First-principles data

tetragonal RuNi2Cu2 in I4/mmm by GGA-PBE => density of states within about 0.2 eV of the Fermi level 1.312 states/eV per atom, spin polarisation near the Fermi level -44.84 %, largest spin moment on one atom 0.508 μB
trigonal Ta2Ge in P-3m1 by WC => density of states within about 0.2 eV of the Fermi level 0.447 states/eV per atom, mean Fermi velocity 3.853 10⁵ m/s
tetragonal Mn2Fe2PtNi5 in P4mm, under uniaxial strain of -0.5% in the [001] direction by GGA-PBE => density of states within about 0.2 eV of the Fermi level 1.017 states/eV per atom, spin polarisation near the Fermi level -42.59 %, largest spin moment on one atom 3.344 μB, energy relative to the unstrained cell 0.056 meV/atom, uniaxial stress, positive in tension -0.436 GPa
W3Mn in R-3m, on the lattice of W3Re by GGA-PBE => density of states within about 0.2 eV of the Fermi level 0.829 states/eV per atom, mean Fermi velocity 4.166 10⁵ m/s, spin polarisation near the Fermi level 44.48 %, largest spin moment on one atom 1.812 μB
hexagonal ordered Ta0.5Nb0.5N in P-6m2 by optB88-vdW (remark: doubtful) => density of states within about 0.2 eV of the Fermi level 0.065 states/eV per atom
orthorhombic MgCu3O4 in Amm2 by GGA-PBEsol => density of states within about 0.2 eV of the Fermi level 0.932 states/eV per atom, spin polarisation near the Fermi level -17.14 %, largest spin moment on one atom 0.281 μB
PbCuSe2 in P4/mmm by GGA-PBE => density of states within about 0.2 eV of the Fermi level 0.631 states/eV per atom, mean Fermi velocity 4.919 10⁵ m/s
CaF2-type PtGa2 by r²SCAN+SOC => density of states within about 0.2 eV of the Fermi level 0.351 states/eV per atom, mean Fermi velocity 10.93 10⁵ m/s
InAlPSb in R3m, on the lattice of InGaPSb by LDA => density of states within about 0.2 eV of the Fermi level 0.074 states/eV per atom
monoclinic GaB3N2P2 in Cm by r²SCAN+D3(BJ) => density of states within about 0.2 eV of the Fermi level 0.149 states/eV per atom
orthorhombic Zr3Ag3Hg2 in Pmm2, under 8 GPa pressure by GGA-PBE => density of states within about 0.2 eV of the Fermi level 0.602 states/eV per atom
zeta-Nb4C3 by GGA-PBEsol => density of states within about 0.2 eV of the Fermi level 0.388 states/eV per atom
bcc Mo by AM05 => density of states within about 0.2 eV of the Fermi level 0.612 states/eV per atom, mean Fermi velocity 7.968 10⁵ m/s, shear modulus (Hill average) 128.5 GPa, Young's modulus (Hill average) 334.8 GPa, elastic constant C11 498.6 GPa, elastic constant C12 175.5 GPa [experiment: shear modulus 126 GPa (polycrystal, 293 K), Young's modulus 324 GPa (bcc), C11 460 GPa (bcc), C12 176 GPa (bcc, single crystal, 298 K)]
NiRu2Al3 in P-3m1 by GGA-PBE => density of states within about 0.2 eV of the Fermi level 0.240 states/eV per atom, Drude plasma energy (mean over directions) 4.921 eV, Drude plasma energy (in the basal plane) 5.107 eV, Drude plasma energy (along c) 4.526 eV, resistivity times mean free path, ρλ (mean over directions) 14.90 10⁻¹⁶ Ω m², resistivity times mean free path, ρλ (in the basal plane) 14.03 10⁻¹⁶ Ω m²
rhombohedral WRuC in R3m by WC => density of states within about 0.2 eV of the Fermi level 0.611 states/eV per atom, mean Fermi velocity 3.394 10⁵ m/s
VWCN in Pmm2 by GGA-PBE => density of states within about 0.2 eV of the Fermi level 0.138 states/eV per atom
monoclinic HfMo3N4 in P2/m, (001) in-plane biaxial strain of -2% by GGA-PBE => density of states within about 0.2 eV of the Fermi level 0.431 states/eV per atom, energy relative to the unstrained cell 17.55 meV/atom, mean in-plane stress, positive in tension -13.70 GPa
orthorhombic Ni2PdIn3 in Cmmm, (001) in-plane biaxial strain of +3% by r²SCAN => density of states within about 0.2 eV of the Fermi level 0.522 states/eV per atom, energy relative to the unstrained cell 22.12 meV/atom, mean in-plane stress, positive in tension 5.855 GPa
monoclinic PtPd2NiSi4 in Pm, (010) in-plane biaxial strain of +2% by GGA-PBEsol => density of states within about 0.2 eV of the Fermi level 0.296 states/eV per atom, energy relative to the unstrained cell 6.643 meV/atom, mean in-plane stress, positive in tension 3.163 GPa
NiAs-type MoN in P63/mmc, (0001) biaxial strain, ε∥ = +4.5%, ε⊥ = 0 by GGA-PBE => density of states within about 0.2 eV of the Fermi level 0.543 states/eV per atom, mean Fermi velocity 6.087 10⁵ m/s, energy relative to the unstrained cell 86.46 meV/atom, mean in-plane stress, positive in tension 27.46 GPa
HoAs in Fm-3m by GGA-PBEsol => density of states within about 0.2 eV of the Fermi level 8.614 states/eV per atom, mean Fermi velocity 0.300 10⁵ m/s, spin polarisation near the Fermi level -97.27 %, largest spin moment on one atom 3.719 μB
1T-TiSe2 in P-3m1, (0001) biaxial strain, ε∥ = -2.4%, ε⊥ = 0 by PBE+D3(BJ) => density of states within about 0.2 eV of the Fermi level 0.329 states/eV per atom, mean Fermi velocity 4.711 10⁵ m/s, energy relative to the unstrained cell 11.70 meV/atom, mean in-plane stress, positive in tension -3.783 GPa
rhombohedral MgRuP2 in R3m, under 3 GPa pressure by PW91 => density of states within about 0.2 eV of the Fermi level 0.839 states/eV per atom, mean Fermi velocity 3.466 10⁵ m/s
hexagonal NiSb by GGA-PBE => density of states within about 0.2 eV of the Fermi level 0.511 states/eV per atom, mean Fermi velocity 6.655 10⁵ m/s